Simulation summary

## ST12 Ge
SCAN results
remark: doubtful: it includes the strain energy of another functional's geometry
relative energy ΔE vs. the lonsdaleite-type polymorph: 147.6 meV per atom